Calculated properties

When GeTaO4 (space group Cmcm, orthorhombic) is calculated with r2SCAN, the calculated density is 7.23 g/cm3, the formation energy ΔEcp relative to the most competing phases is 172 meV atom⁻¹, the cohesion energy is 6.18 eV per atom and the DOS at the Fermi level is 0.07 per eV per atom.

When Ta3CoB4 (space group Pmmm, orthorhombic) (treated as non-magnetic) is calculated with r2SCAN, the calculated density is 12.97 g/cm3, the cohesion energy is 7.33 eV per atom and the DOS at the Fermi level is 0.572 per eV per atom.

When SrYCuFeO5 (space group P4/nmm, tetragonal) is calculated with r²SCAN+U, the calculated density is 5.65 g/cm3 and the formation energy ΔEcp relative to the most competing phases is 26 meV atom⁻¹.

We ran r2SCAN on MnHf2TaN5 (space group Cmc2_1, orthorhombic) and found that its calculated density is 10.97 g/cm3, its formation energy ΔEcp relative to the most competing phases is 57 meV atom⁻¹, its cohesion energy is 6.72 eV per atom and its DOS at the Fermi level is 0.17 per eV per atom.

When Na2HgZnAs2 (space group P2_1/m, monoclinic) is calculated with r²SCAN+rVV10, the calculated density is 6.14 g/cm3, the formation energy ΔEcp relative to the most competing phases is 11 meV atom⁻¹, the cohesion energy is 2.23 eV per atom and the DOS at the Fermi level is 0.00 per eV per atom.

We ran r2SCAN on ZnGeF4 (space group P2_1/c, monoclinic) and found that its calculated density is 4.11 g/cm3, its formation energy ΔEcp relative to the most competing phases is 31 meV atom⁻¹ and its cohesion energy is 3.86 eV per atom.

When Pd7Te (space group Fm-3m, cubic) is calculated with r2SCAN, the calculated density is 11.56 g/cm3, the formation energy ΔEcp relative to the most competing phases is 40 meV atom⁻¹, the cohesion energy is 3.99 eV per atom and the DOS at the Fermi level is 1.29 per eV per atom.

When HfTaN3 (space group Pnma, orthorhombic) is calculated with r2SCAN, the calculated density is 11.70 g/cm3, the formation energy ΔEcp relative to the most competing phases is 49 meV atom⁻¹ and the cohesion energy is 7.24 eV per atom.

We ran r2SCAN on Sr3GaO2 (space group C2/m, monoclinic) and found that its calculated density is 4.44 g/cm3, its formation energy ΔEcp relative to the most competing phases is 50 meV atom⁻¹, its cohesion energy is 4.42 eV per atom and its DOS at the Fermi level is 0.21 per eV per atom.

We ran r²SCAN+U on Ti2Si2O7 (space group Fdd2) and found that its calculated density is 3.63 g/cm3 and its formation energy ΔEcp relative to the most competing phases is 44 meV atom⁻¹.

When VN2O7 (space group P2_1/c, monoclinic) is calculated with r²SCAN+U+rVV10, the calculated density is 2.41 g/cm3 and the formation energy ΔEcp relative to the most competing phases is 34 meV atom⁻¹.

We ran r²SCAN+rVV10 on YPSe3 (space group P2_1, monoclinic) and found that its calculated density is 4.68 g/cm3, its formation energy ΔEcp relative to the most competing phases is 75 meV atom⁻¹ and its cohesion energy is 4.28 eV per atom.

When LaNbO3 (space group Pbca, orthorhombic) is calculated with r2SCAN, the calculated density is 6.55 g/cm3, the formation energy ΔEcp relative to the most competing phases is 0 meV atom⁻¹ and the cohesion energy is 7.01 eV per atom.

We ran r²SCAN+rVV10 on silver metagermanate (Ag2GeO3) (space group Pnma, orthorhombic) (treated as non-magnetic) and found that its calculated density is 6.65 g/cm3 and its cohesion energy is 4.13 eV per atom.

When AlSn2Se5F (space group P2/m, monoclinic) is calculated with r²SCAN+rVV10, the calculated density is 5.09 g/cm3, the formation energy ΔEcp relative to the most competing phases is 30 meV atom⁻¹, the cohesion energy is 3.81 eV per atom and the DOS at the Fermi level is 0.05 per eV per atom.

When NbCuAu3As3 (space group C2/m) is calculated with r²SCAN+rVV10, the calculated density is 11.61 g/cm3, the formation energy ΔEcp relative to the most competing phases is 115 meV atom⁻¹, the cohesion energy is 4.08 eV per atom and the DOS at the Fermi level is 0.29 per eV per atom.

We ran r2SCAN on spinel tricobalt tetraselenide (space group Fd-3m, cubic) and found that its calculated density is 6.58 g/cm3, its formation energy ΔEcp relative to the most competing phases is -18 meV atom⁻¹ and its cohesion energy is 3.80 eV per atom. As measured, it has a density of 6.17 g/cm³ (bornhardtite).

We ran r²SCAN+rVV10 on MgCoTe3 (space group P21) and found that its calculated density is 6.02 g/cm3, its formation energy ΔEcp relative to the most competing phases is 61 meV atom⁻¹, its cohesion energy is 3.33 eV per atom and its DOS at the Fermi level is 0.16 per eV per atom.

When Ba4SiP4 (space group P4_2/nmc, tetragonal) is calculated with LAK, the calculated density is 4.06 g/cm3 and the formation energy ΔEcp relative to the most competing phases is 34 meV atom⁻¹.

When Th4AuAs3 (space group Cmcm, orthorhombic) is calculated with r²SCAN+rVV10, the calculated density is 10.44 g/cm3, the formation energy ΔEcp relative to the most competing phases is 25 meV atom⁻¹, the cohesion energy is 6.14 eV per atom and the DOS at the Fermi level is 0.85 per eV per atom.

We ran r2SCAN on TiInC (space group P4/nmm, tetragonal) and found that its calculated density is 6.06 g/cm3, its formation energy ΔEcp relative to the most competing phases is 226 meV atom⁻¹, its cohesion energy is 5.33 eV per atom and its DOS at the Fermi level is 0.33 per eV per atom.

When bismuth dioxide (BiO2) (space group C2/c, monoclinic) is calculated with r2SCAN, the calculated density is 9.31 g/cm3, the formation energy ΔEcp relative to the most competing phases is 1 meV atom⁻¹ and the cohesion energy is 3.72 eV per atom.

We ran r2SCAN on Bi2TeO6 (space group Cmce, orthorhombic) and found that its calculated density is 8.82 g/cm3, its formation energy ΔEcp relative to the most competing phases is 8 meV atom⁻¹ and its cohesion energy is 3.91 eV per atom.

When FeTa3N6 (space group P-1, triclinic) is calculated with r2SCAN, the calculated density is 9.16 g/cm3, the formation energy ΔEcp relative to the most competing phases is 60 meV atom⁻¹ and the cohesion energy is 6.72 eV per atom.

We ran r²SCAN+rVV10 on Zn2In2S5 (space group P3m1, trigonal) and found that its calculated density is 4.41 g/cm3 and its cohesion energy is 3.45 eV per atom.

When MgSc2TaS6 (space group C2/m, monoclinic) is calculated with r²SCAN+rVV10, the calculated density is 4.01 g/cm3, the formation energy ΔEcp relative to the most competing phases is 48 meV atom⁻¹, the cohesion energy is 5.47 eV per atom and the DOS at the Fermi level is 0.21 per eV per atom.

When CuCdSi3As5 (space group P21) is calculated with r²SCAN+rVV10, the calculated density is 4.87 g/cm3, the formation energy ΔEcp relative to the most competing phases is 16 meV atom⁻¹ and the cohesion energy is 3.64 eV per atom.

We ran r2SCAN on crednerite CuMnO2 and found that its calculated density is 5.46 g/cm3, its formation energy ΔEcp relative to the most competing phases is -9 meV atom⁻¹ and its cohesion energy is 4.72 eV per atom. In the lab, CuMnO2 (C2/m) shows a density of 5.34 g/cm³ (crednerite).

We ran r2SCAN on Sr2VO4F (space group I4_1/amd, tetragonal) and found that its calculated density is 3.53 g/cm3, its formation energy ΔEcp relative to the most competing phases is 187 meV atom⁻¹ and its cohesion energy is 5.73 eV per atom.

When InNbO3 (space group P-1, triclinic) is calculated with r2SCAN, the calculated density is 5.90 g/cm3, the formation energy ΔEcp relative to the most competing phases is 25 meV atom⁻¹, the cohesion energy is 5.80 eV per atom and the DOS at the Fermi level is 0.05 per eV per atom.

When magnesium molybdate (MgMoO4) (space group F-43m, cubic) is calculated with r2SCAN, the calculated density is 1.97 g/cm3, the formation energy ΔEcp relative to the most competing phases is 69 meV atom⁻¹ and the cohesion energy is 5.54 eV per atom.

When Y2MoN3 (space group Pmc21) is calculated with r2SCAN, the calculated density is 6.82 g/cm3, the formation energy ΔEcp relative to the most competing phases is 71 meV atom⁻¹, the cohesion energy is 6.16 eV per atom and the DOS at the Fermi level is 0.16 per eV per atom.